Computed values

Cu at an interstitial site complexed with Zr replacing Si in alpha-quartz silica (P3221) was studied in r2SCAN, where its (+2/+1) double donor level above the valence band equals 0.65 eV.
Cr replacing As in BaAs2O6 (C2/c) (at (0, 0.69, 0.25) on a 4e lattice site) was studied in HSE06, where its (-2/-3) triple acceptor level above the valence band equals 4.85 eV and its (-2/-3) triple acceptor level below the conduction band equals 0.15 eV.
Within HSE06, a native Te interstitial in zincospiroffite (Zn2Te3O8) (remark: further charges may be stable) is found to have a (+4/+2) transition level above the valence band of 1.77 eV, a (+4/+2) transition level below the conduction band of 2.98 eV, a (+2/0) transition level above the valence band of 2.34 eV, a (+2/0) transition level below the conduction band of 2.41 eV, a (0/-2) transition level above the valence band of 3.30 eV and a (0/-2) transition level below the conduction band of 1.45 eV.
Ba on Cs's site in CsScMo2O8 (P-3m1) was studied in r2SCAN with HSE06 band edges (remark: further charges may be stable), where its (+1/0) donor level above the valence band equals 3.89 eV and its donor ionization energy (+1/0) equals 1.31 eV.
A native O interstitial in Sr2CaO3 (P-3m1) was studied in HSE06, where its (+1/0) donor level above the valence band equals 0.27 eV, its donor ionization energy (+1/0) equals 4.60 eV, its (0/-2) transition level above the valence band equals 3.13 eV and its (0/-2) transition level below the conduction band equals 1.74 eV.
A native O interstitial in YBiO4 (P2/c) was studied in HSE06, where its (+2/0) transition level above the valence band equals 1.32 eV and its (+2/0) transition level below the conduction band equals 0.84 eV.
Within r2SCAN with HSE06 band edges, N on O's site in BaSr2O3 (Immm) (site 4j at 0.5 0 0.18) is found to have a (+1/0) donor level above the valence band of 0.91 eV, a donor ionization energy (+1/0) of 3.01 eV, an acceptor ionization energy (0/-1) of 2.24 eV and a (0/-1) acceptor level below the conduction band of 1.69 eV.
Ti replacing Zr complexed with Hf replacing Zr in baddeleyite (zirconia) was studied in r2SCAN, where its acceptor ionization energy (0/-1) equals 3.35 eV and its (-1/-2) double acceptor level above the valence band equals 4.24 eV.
N on O's site in K2SrP4O12 (I-4) (site 8g at 0.05 0.8 0.57) was studied in r2SCAN with HSE06 band edges, where its (+1/0) donor level above the valence band equals 0.58 eV, its donor ionization energy (+1/0) equals 7.07 eV, its acceptor ionization energy (0/-1) equals 2.86 eV and its (0/-1) acceptor level below the conduction band equals 4.78 eV.
Within HSE06, Na on Ca's site in CaH2P2O7 (C2/c) (remark: further charges may be stable) is found to have an acceptor ionization energy (0/-1) of 1.25 eV and a (0/-1) acceptor level below the conduction band of 6.45 eV.
Within DD-RSH-CAM, a vacancy on the O sublattice in zircon-type terbium phosphate (remark: further charges may be stable; 4f levels left out) is found to have a (+2/0) transition level above the valence band of 4.57 eV, a (+2/0) transition level below the conduction band of 5.43 eV, an acceptor ionization energy (0/-1) of 8.40 eV, a (0/-1) acceptor level below the conduction band of 1.60 eV, a (-1/-2) double acceptor level above the valence band of 8.53 eV and a (-1/-2) double acceptor level below the conduction band of 1.46 eV.
F on O's site in Zr(PO4)F (C2/c) (site 8f at 0.16 0.01 0.41) was studied in DD-RSH-CAM, where its (+1/-1) transition level above the valence band equals 6.40 eV and its (+1/-1) transition level below the conduction band equals 2.28 eV.
Fe replacing Cu in CuGaOS (P21/c) was studied in HSE06, where its (+1/0) donor level above the valence band equals 1.26 eV and its donor ionization energy (+1/0) equals 0.08 eV.
Al on Ge's site in CaGe2O5 (P-1) (site 1a at 0 0 0) was studied in HSE06 (remark: further charges may be stable), where its acceptor ionization energy (0/-1) equals 1.18 eV and its (0/-1) acceptor level below the conduction band equals 3.44 eV.
Within r2SCAN with HSE06 band edges, Sc replacing Mg in antifluorite magnesium germanide is found to have a (+1/0) donor level above the valence band of 0.50 eV and a donor ionization energy (+1/0) of 0.01 eV.
Within HSE06, vanadium replacing Ga in AgGaSiSe4 (I-4) is found to have a (+1/0) donor level above the valence band of 0.06 eV, a donor ionization energy (+1/0) of 2.58 eV, an acceptor ionization energy (0/-1) of 1.61 eV and a (0/-1) acceptor level below the conduction band of 1.03 eV.